When As at an interstitial site (As_i) in 4H-SiC (4H, q=0, 1 unpaired electron(s)) is calculated with r²SCAN, the on-site force constant of As (softest direction) is 24.8 eV/Å², the on-site force constant of As (intermediate direction) is 26.0 eV/Å² and the on-site force constant of As (stiffest direction) is 26.1 eV/Å².

We ran GGA-PBEsol on As at the O position (As_O) in corundum-type Ga2O3 (relaxed off-site As, interstitial–vacancy-like configuration, defect charge +5) and found that its on-site force constant of As (softest direction) is 10.9 eV/Å², its on-site force constant of As (intermediate direction) is 22.8 eV/Å² and its on-site force constant of As (stiffest direction) is 29.5 eV/Å².

When As at the Hf position (As_Hf) in monoclinic HfO2 (charge state +1) is calculated with HSE, the on-site force constant of As (softest direction) is 24.7 eV/Å², the on-site force constant of As (intermediate direction) is 31.9 eV/Å² and the on-site force constant of As (stiffest direction) is 34.6 eV/Å².

When interstitial As in MgO (space group Fm-3m) (charge -1) is calculated with HSE, the on-site force constant of As (softest direction) is 22.0 eV/Å², the on-site force constant of As (intermediate direction) is 22.0 eV/Å² and the on-site force constant of As (stiffest direction) is 38.1 eV/Å².